{"formula": "Bi4S3Te3", "case": "ultrathin sheet", "xc": "GGA-PBE", "remark": "doubtful", "hole mass (harmonic mean over directions) [m_e]": 0.772}